First-principles data

1. Si4O5N2 on Si(001), Si dangling bond (backed by three Si, a model of the Pb1 centre) near the interface, 1.0 Å into the Si from interface 2, total charge 0, reaction: Si-H → bare Si + H in a nearby bond: HSE06 + transition-state theory with a kT/h prefactor (remark: one path at one site in one model; this method missed its lab check) log10 of the zero-point-energy-corrected forward reaction frequency in Hz (s⁻¹) at 125 °C -17.9, log10 of the zero-point-energy-corrected forward reaction frequency in Hz (s⁻¹) at 400 °C -5.1
2. near-interface Si dangling bond with two C and one N back-bonds at nitrided SiO2 on 4H-SiC(11-20), 0.6 Å into the 4H-SiC from interface 2, total charge 0, reaction: Si-H → bare Si + H on a nearby anion: r2SCAN + transition-state theory with a kT/h prefactor (remark: one path at one site in one model; the same calculation in HSE06 missed its lab check) log10 of the zero-point-energy-corrected forward reaction frequency in Hz (s⁻¹) at 125 °C -27.1, log10 of the zero-point-energy-corrected forward reaction frequency in Hz (s⁻¹) at 400 °C -10.5, zero-point-corrected log10 of the reverse reaction rate in s⁻¹ at 125 °C -2.6, zero-point-corrected log10 of the reverse reaction rate in s⁻¹ at 400 °C 3.9
3. •N≡Si2Ga center near the Si3N4 interface with polar Al0.25Ga0.75N surfaces, 1.4 Å into the amorphous Si3N4 from interface 1, the metal face, (0001), of Al0.25Ga0.75N against Si3N4, total charge +1, reaction: N-H + H on an anion → bare N + H2: HSE06 + transition-state theory with a kT/h prefactor (remark: one path at one site in one model; a lower spin state wasn't relaxed; not checked against measurements) log10 of the zero-point-energy-corrected forward reaction frequency in Hz (s⁻¹) at 125 °C -49.7, log10 of the zero-point-energy-corrected forward reaction frequency in Hz (s⁻¹) at 400 °C -23.9, zero-point-corrected log10 of the reverse reaction rate in s⁻¹ at 125 °C 10.5, zero-point-corrected log10 of the reverse reaction rate in s⁻¹ at 400 °C 11.7
4. a regular In-O bond near the interface of amorphous Al2O3 on amorphous InGaZn4O7, 2.0 Å into the amorphous InGaZn4O7 from interface 2, total charge 0, reaction: In-O + H2O → In-OH + H-O: r2SCAN+rVV10 + transition-state theory with a kT/h prefactor (remark: one path at one site in one model; more than one step, with one saddle converged; not checked against measurements) log10 of the zero-point-energy-corrected forward reaction frequency in Hz (s⁻¹) at 125 °C 4.3, log10 of the zero-point-energy-corrected forward reaction frequency in Hz (s⁻¹) at 400 °C 8.0, zero-point-corrected log10 of the reverse reaction rate in s⁻¹ at 125 °C 7.0, zero-point-corrected log10 of the reverse reaction rate in s⁻¹ at 400 °C 9.6
5. host-network oxygen near the interface of a-InGaZnO4 covered by a-SiO2 (model 2), 0.5 Å into the amorphous InGaZnO4 from interface 1, total charge +1, reaction: O-H → H on another O, sought towards the channel's middle: r2SCAN + transition-state theory with a kT/h prefactor (remark: one path at one site in one model; may include a change elsewhere in the stack; not checked against measurements) log10 of the zero-point-energy-corrected forward reaction frequency in Hz (s⁻¹) at 125 °C 9.8, log10 of the zero-point-energy-corrected forward reaction frequency in Hz (s⁻¹) at 400 °C 11.3, zero-point-corrected log10 of the reverse reaction rate in s⁻¹ at 125 °C 9.9, zero-point-corrected log10 of the reverse reaction rate in s⁻¹ at 400 °C 11.4
6. near-interfacial V_O in an amorphous Al2O3/InGa3Zn2O8 bilayer, both layers amorphous, 1.1 Å into the amorphous InGa3Zn2O8 from interface 1, total charge +1, reaction: H in the O vacancy → the vacancy + H on a nearby anion: HISS + transition-state theory with a kT/h prefactor (remark: one path at one site in one model; not checked against measurements) log10 of the zero-point-energy-corrected forward reaction frequency in Hz (s⁻¹) at 125 °C -5.5, log10 of the zero-point-energy-corrected forward reaction frequency in Hz (s⁻¹) at 400 °C 2.3, zero-point-corrected log10 of the reverse reaction rate in s⁻¹ at 125 °C 5.4, zero-point-corrected log10 of the reverse reaction rate in s⁻¹ at 400 °C 8.7
7. near-interfacial V_O in an amorphous Al2O3/In3GaZn2O8 bilayer, both layers amorphous, 0.4 Å into the amorphous In3GaZn2O8 from interface 1, total charge 0, reaction: the O vacancy + H2 → 2 H on its cations: HSE06 + transition-state theory with a kT/h prefactor (remark: one path at one site in one model; not checked against measurements) log10 of the zero-point-energy-corrected forward reaction frequency in Hz (s⁻¹) at 125 °C 3.9, log10 of the zero-point-energy-corrected forward reaction frequency in Hz (s⁻¹) at 400 °C 7.8, zero-point-corrected log10 of the reverse reaction rate in s⁻¹ at 125 °C -3.3, zero-point-corrected log10 of the reverse reaction rate in s⁻¹ at 400 °C 3.5
8. regular network O atom close to the interface of amorphous Al2O3 on amorphous InGaZnO4, 6.4 Å into the amorphous InGaZnO4 from interface 1, total charge +1, reaction: among the atoms of O-H, a step that breaks In-O, Zn-O and O-H and forms Zn-O and O-H: HISS + transition-state theory with a kT/h prefactor (remark: one path at one site in one model; a more direct path may be much lower; not checked against measurements) log10 of the zero-point-energy-corrected forward reaction frequency in Hz (s⁻¹) at 125 °C 5.0, log10 of the zero-point-energy-corrected forward reaction frequency in Hz (s⁻¹) at 400 °C 8.5, zero-point-corrected log10 of the reverse reaction rate in s⁻¹ at 125 °C 8.6, zero-point-corrected log10 of the reverse reaction rate in s⁻¹ at 400 °C 10.6
9. a Si dangling bond (backed by three Si) near the interface of HfSiO4 on Si(001), 0.5 Å into the Si from interface 2, the lower (001) face of Si against HfSiO4, total charge 0, reaction: Si• + H2 → Si-H + H: HISS + transition-state theory with a kT/h prefactor (remark: one path at one site in one model; the released atom ends up bonded, not free; an end point may not be fully relaxed; more than one step, with one saddle converged; the same calculation in HSE06 missed its lab check) log10 of the zero-point-energy-corrected forward reaction frequency in Hz (s⁻¹) at 125 °C 1.1, log10 of the zero-point-energy-corrected forward reaction frequency in Hz (s⁻¹) at 400 °C 6.1
10. O vacancy near the interface of SiO2 on Si-strained Si0.75Ge0.25(001), 0.9 Å into the Si0.75Ge0.25 from interface 1, total charge 0, reaction: Si-Si + HF → Si-F + H-Si: r2SCAN + transition-state theory with a kT/h prefactor (remark: one path at one site in one model; the reactants have a lower arrangement; not checked against measurements) log10 of the zero-point-energy-corrected forward reaction frequency in Hz (s⁻¹) at 125 °C 4.2, log10 of the zero-point-energy-corrected forward reaction frequency in Hz (s⁻¹) at 400 °C 8.0
11. a regular O atom near the interface of amorphous Al2O3 on bixbyite In2O3(001), 3.0 Å into the amorphous Al2O3 from interface 1, total charge +1, reaction: O-H → H on another O, sought towards the channel's middle: HISS + transition-state theory with a kT/h prefactor (remark: one path at one site in one model; not checked against measurements) log10 of the zero-point-energy-corrected forward reaction frequency in Hz (s⁻¹) at 125 °C 10.9, log10 of the zero-point-energy-corrected forward reaction frequency in Hz (s⁻¹) at 400 °C 12.0, zero-point-corrected log10 of the reverse reaction rate in s⁻¹ at 125 °C 4.9, zero-point-corrected log10 of the reverse reaction rate in s⁻¹ at 400 °C 8.4
12. SiO2 on Si(001) (model 2), Si dangling bond (backed by three Si, a model of the Pb1 centre) near the interface, 1.1 Å into the Si from interface 2, total charge +1, reaction: Si-H + H in a bond of the channel → bare Si + H2: HISS + transition-state theory with a kT/h prefactor (remark: one path at one site in one model; an end point may not be fully relaxed; the same calculation in HSE06 missed its lab check) log10 of the zero-point-energy-corrected forward reaction frequency in Hz (s⁻¹) at 125 °C 0.6, log10 of the zero-point-energy-corrected forward reaction frequency in Hz (s⁻¹) at 400 °C 5.9, zero-point-corrected log10 of the reverse reaction rate in s⁻¹ at 125 °C 7.6, zero-point-corrected log10 of the reverse reaction rate in s⁻¹ at 400 °C 10.0
13. S vacancy near the interface of amorphous HfO2 on monolayer MoS2, 1.5 Å into the monolayer MoS2 from interface 1, total charge +1, reaction: H in the S vacancy → the vacancy + H on a nearby anion: r2SCAN+rVV10 + transition-state theory with a kT/h prefactor (remark: one path at one site in one model; not checked against measurements) log10 of the zero-point-energy-corrected forward reaction frequency in Hz (s⁻¹) at 125 °C -6.2, log10 of the zero-point-energy-corrected forward reaction frequency in Hz (s⁻¹) at 400 °C 1.8
14. near-interface N vacancy in Si3N4/Si(001), 2.1 Å into the amorphous Si3N4 from interface 1, total charge +2, reaction: H in the N vacancy → the vacancy + H on a nearby anion: r2SCAN + transition-state theory with a kT/h prefactor (remark: one path at one site in one model; not checked against measurements) log10 of the zero-point-energy-corrected forward reaction frequency in Hz (s⁻¹) at 125 °C -6.8, log10 of the zero-point-energy-corrected forward reaction frequency in Hz (s⁻¹) at 400 °C 1.5
15. a Ga dangling bond (backed by three N) near the interface of SiO2 on the polar faces of Al0.25Ga0.75N, 0.6 Å into the Al0.25Ga0.75N from interface 1, the metal face, (0001), of Al0.25Ga0.75N against SiO2, total charge 0, reaction: Ga• + H2 → Ga-H + H: r2SCAN+rVV10 + transition-state theory with a kT/h prefactor (remark: one path at one site in one model; the H2 is bound to the site; the released atom ends up bonded, not free; not checked against measurements) log10 of the zero-point-energy-corrected forward reaction frequency in Hz (s⁻¹) at 125 °C 2.5, log10 of the zero-point-energy-corrected forward reaction frequency in Hz (s⁻¹) at 400 °C 7.0, zero-point-corrected log10 of the reverse reaction rate in s⁻¹ at 125 °C 5.4, zero-point-corrected log10 of the reverse reaction rate in s⁻¹ at 400 °C 8.7
16. •Si≡Si3 defect near the Si2N2O/Si(001) interface, 1.0 Å into the Si from interface 2, total charge +1, reaction: Si-H + H in a bond of the channel → bare Si + H2: HISS + transition-state theory with a kT/h prefactor (remark: one path at one site in one model; the H2 is bound to the site; the reactants have a lower arrangement; the same calculation in HSE06 missed its lab check) log10 of the zero-point-energy-corrected forward reaction frequency in Hz (s⁻¹) at 125 °C 2.1, log10 of the zero-point-energy-corrected forward reaction frequency in Hz (s⁻¹) at 400 °C 6.8
17. O vacancy near the interface of amorphous SiO2 on monolayer MoS2, 2.5 Å into the amorphous SiO2 from interface 1, total charge +1, reaction: Si-H-Si → Si-Si + H on a nearby anion: HSE06+D3(BJ) + transition-state theory with a kT/h prefactor (remark: one path at one site in one model; not checked against measurements) log10 of the zero-point-energy-corrected forward reaction frequency in Hz (s⁻¹) at 125 °C -21.7, log10 of the zero-point-energy-corrected forward reaction frequency in Hz (s⁻¹) at 400 °C -7.4
18. •Ge≡Ge3 defect near the SiO2/Ge(001) interface, 0.7 Å into the Ge from interface 1, total charge +1, reaction: Ge-H + H in a bond of the channel → bare Ge + H2: HSE06 + transition-state theory with a kT/h prefactor (remark: one path at one site in one model; not checked against measurements) log10 of the zero-point-energy-corrected forward reaction frequency in Hz (s⁻¹) at 125 °C 2.7, log10 of the zero-point-energy-corrected forward reaction frequency in Hz (s⁻¹) at 400 °C 7.1, zero-point-corrected log10 of the reverse reaction rate in s⁻¹ at 125 °C 4.2, zero-point-corrected log10 of the reverse reaction rate in s⁻¹ at 400 °C 8.0
19. near-interfacial V_O in an amorphous HfO2/In3GaZn2O8 bilayer, both layers amorphous, 6.0 Å into the amorphous HfO2 from interface 2, total charge +1, reaction: H in the O vacancy → the vacancy + H on a nearby anion: r2SCAN + transition-state theory with a kT/h prefactor (remark: one path at one site in one model; may include a change elsewhere in the stack; a lower spin state wasn't relaxed; not checked against measurements) log10 of the zero-point-energy-corrected forward reaction frequency in Hz (s⁻¹) at 125 °C -22.6, log10 of the zero-point-energy-corrected forward reaction frequency in Hz (s⁻¹) at 400 °C -7.8
20. •Ge≡Ge3 defect near the GeO2/Ge(001) interface, 1.5 Å into the Ge from interface 2, total charge 0, reaction: Ge-H → H in one of that atom's back bonds: r2SCAN + transition-state theory with a kT/h prefactor (remark: one path at one site in one model; not checked against measurements) log10 of the zero-point-energy-corrected forward reaction frequency in Hz (s⁻¹) at 125 °C 0.8, log10 of the zero-point-energy-corrected forward reaction frequency in Hz (s⁻¹) at 400 °C 6.0, zero-point-corrected log10 of the reverse reaction rate in s⁻¹ at 125 °C 8.4, zero-point-corrected log10 of the reverse reaction rate in s⁻¹ at 400 °C 10.5
21. a Si dangling bond (backed by three N) near the interface of Si3N4 on the polar faces of GaN, 1.0 Å into the amorphous Si3N4 from interface 2, the N face, (000-1), of GaN against Si3N4, total charge 0, reaction: Si-H + H2O → Si-OH + H2: r2SCAN + transition-state theory with a kT/h prefactor (remark: one path at one site in one model; not checked against measurements) log10 of the zero-point-energy-corrected forward reaction frequency in Hz (s⁻¹) at 125 °C -8.1, log10 of the zero-point-energy-corrected forward reaction frequency in Hz (s⁻¹) at 400 °C 0.7, zero-point-corrected log10 of the reverse reaction rate in s⁻¹ at 125 °C -5.6, zero-point-corrected log10 of the reverse reaction rate in s⁻¹ at 400 °C 2.2
22. N3≡Ga• dangling bond near the Al2O3/Al0.25Ga0.75N(0001) interface, 0.9 Å into the Al0.25Ga0.75N from interface 1, the Ga face, (0001), of Al0.25Ga0.75N against Al2O3, total charge 0, reaction: Ga• + H2 → Ga-H + H: HSE06 + transition-state theory with a kT/h prefactor (remark: one path at one site in one model; not checked against measurements) log10 of the zero-point-energy-corrected forward reaction frequency in Hz (s⁻¹) at 125 °C 6.4, log10 of the zero-point-energy-corrected forward reaction frequency in Hz (s⁻¹) at 400 °C 9.3
23. near-interface N dangling bond back-bonded to three Ga for SiO2 on polar GaN faces, 1.0 Å into the GaN from interface 2, the N face, (000-1), of GaN against SiO2, total charge 0, reaction: among the atoms of N-H + H′2, a step that breaks H-H and forms N-H and Si-H: r2SCAN + transition-state theory with a kT/h prefactor (remark: one path at one site in one model; a more direct path may be much lower; not checked against measurements) log10 of the zero-point-energy-corrected forward reaction frequency in Hz (s⁻¹) at 125 °C 2.1, log10 of the zero-point-energy-corrected forward reaction frequency in Hz (s⁻¹) at 400 °C 6.8, zero-point-corrected log10 of the reverse reaction rate in s⁻¹ at 125 °C 5.6, zero-point-corrected log10 of the reverse reaction rate in s⁻¹ at 400 °C 8.8
24. near-interfacial V_O in an amorphous ZrO2/Al2O3 bilayer, both layers amorphous, 1.8 Å into the amorphous ZrO2 from interface 1, total charge +1, reaction: H in the O vacancy → the vacancy + H on a nearby anion: r2SCAN + transition-state theory with a kT/h prefactor (remark: one path at one site in one model; an end point may not be fully relaxed; not checked against measurements) log10 of the zero-point-energy-corrected forward reaction frequency in Hz (s⁻¹) at 125 °C -26.7, log10 of the zero-point-energy-corrected forward reaction frequency in Hz (s⁻¹) at 400 °C -10.3
25. regular Hf-O bond near the a-HfO2/a-In2O3 interface, 2.0 Å into the amorphous HfO2 from interface 1, total charge 0, reaction: Hf-O + H2 → Hf-H + H-O: r2SCAN+rVV10 + transition-state theory with a kT/h prefactor (remark: one path at one site in one model; may include a change elsewhere in the stack; not checked against measurements) log10 of the zero-point-energy-corrected forward reaction frequency in Hz (s⁻¹) at 125 °C 3.3, log10 of the zero-point-energy-corrected forward reaction frequency in Hz (s⁻¹) at 400 °C 7.5, zero-point-corrected log10 of the reverse reaction rate in s⁻¹ at 125 °C 7.9, zero-point-corrected log10 of the reverse reaction rate in s⁻¹ at 400 °C 10.2
26. unsaturated Si bond (backing atoms Ge, Ge, O) in the vicinity of the boundary between HfO2/SiO2 and Si0.75Ge0.25(001) constrained to the Si in-plane lattice parameter, 0.4 Å into the Si0.75Ge0.25 from interface 4, the lower (001) face of Si0.75Ge0.25 against SiO2, total charge +1, reaction: Si-H + H in a bond of the channel → bare Si + H2: r2SCAN + transition-state theory with a kT/h prefactor (remark: one path at one site in one model; the same calculation in HSE06 missed its lab check) log10 of the zero-point-energy-corrected forward reaction frequency in Hz (s⁻¹) at 125 °C -1.5, log10 of the zero-point-energy-corrected forward reaction frequency in Hz (s⁻¹) at 400 °C 4.6, zero-point-corrected log10 of the reverse reaction rate in s⁻¹ at 125 °C 2.8, zero-point-corrected log10 of the reverse reaction rate in s⁻¹ at 400 °C 7.1
27. a Si dangling bond (backed by three O) near the interface of SiO2 on Si0.5Ge0.5(001) strained to Si, 3.6 Å into the amorphous SiO2 from interface 2, total charge 0, reaction: Si• + H2 → Si-H + H: r2SCAN + transition-state theory with a kT/h prefactor (remark: one path at one site in one model; the same calculation in HSE06 missed its lab check) log10 of the zero-point-energy-corrected forward reaction frequency in Hz (s⁻¹) at 125 °C 8.6, log10 of the zero-point-energy-corrected forward reaction frequency in Hz (s⁻¹) at 400 °C 10.6
28. a regular Ga-O bond near the interface of amorphous HfO2 on amorphous InGaZnO4, 1.4 Å into the amorphous InGaZnO4 from interface 2, total charge 0, reaction: among the atoms of Ga-O + H2, a step that breaks Ga-O and H-H and forms Ga-O, In-H, Zn-O and O-H: HISS + transition-state theory with a kT/h prefactor (remark: one path at one site in one model; a more direct path may be much lower; not checked against measurements) log10 of the zero-point-energy-corrected forward reaction frequency in Hz (s⁻¹) at 125 °C 0.4, log10 of the zero-point-energy-corrected forward reaction frequency in Hz (s⁻¹) at 400 °C 5.7, zero-point-corrected log10 of the reverse reaction rate in s⁻¹ at 125 °C -1.2, zero-point-corrected log10 of the reverse reaction rate in s⁻¹ at 400 °C 4.8
29. regular Ga-O bond near the a-HfO2/a-InGa3Zn2O8 interface, 1.6 Å into the amorphous InGa3Zn2O8 from interface 2, total charge 0, reaction: Ga-O + H2O → Ga-OH + H-O: r2SCAN+rVV10 + transition-state theory with a kT/h prefactor (remark: one path at one site in one model; not checked against measurements) log10 of the zero-point-energy-corrected forward reaction frequency in Hz (s⁻¹) at 125 °C -16.2, log10 of the zero-point-energy-corrected forward reaction frequency in Hz (s⁻¹) at 400 °C -4.1, zero-point-corrected log10 of the reverse reaction rate in s⁻¹ at 125 °C -14.8, zero-point-corrected log10 of the reverse reaction rate in s⁻¹ at 400 °C -3.2
30. a Ga dangling bond (backed by two As and one O) near the interface of Al2O3 on Ga-terminated GaAs(001), 0.8 Å into the GaAs from interface 1, the upper cation-terminated (001) face of GaAs against Al2O3, total charge 0, reaction: Ga• + H2 → Ga-H + H: RPBE + transition-state theory with a kT/h prefactor (remark: one path at one site in one model; the released atom ends up bonded, not free; the H2 is bound to the site; not checked against measurements) log10 of the zero-point-energy-corrected forward reaction frequency in Hz (s⁻¹) at 125 °C 5.8, log10 of the zero-point-energy-corrected forward reaction frequency in Hz (s⁻¹) at 400 °C 9.0, zero-point-corrected log10 of the reverse reaction rate in s⁻¹ at 125 °C 6.5, zero-point-corrected log10 of the reverse reaction rate in s⁻¹ at 400 °C 9.3
31. regular O atom near the interface of amorphous Al2O3 on β-Ga2O3(-201), 5.0 Å into the amorphous Al2O3 from interface 1, total charge +1, reaction: O-H → H on another O, sought towards the channel's middle: HISS + transition-state theory with a kT/h prefactor (remark: one path at one site in one model; not checked against measurements) log10 of the zero-point-energy-corrected forward reaction frequency in Hz (s⁻¹) at 125 °C 2.2, log10 of the zero-point-energy-corrected forward reaction frequency in Hz (s⁻¹) at 400 °C 6.8
32. C dangling bond (backed by three C) near the interface of SiO2 on diamond(111), 0.7 Å into the diamond from interface 1, total charge 0, reaction: C• + H2 → C-H + H: HISS + transition-state theory with a kT/h prefactor (remark: one path at one site in one model; not checked against measurements) log10 of the zero-point-energy-corrected forward reaction frequency in Hz (s⁻¹) at 125 °C 5.0, log10 of the zero-point-energy-corrected forward reaction frequency in Hz (s⁻¹) at 400 °C 8.5, zero-point-corrected log10 of the reverse reaction rate in s⁻¹ at 125 °C 5.0, zero-point-corrected log10 of the reverse reaction rate in s⁻¹ at 400 °C 8.5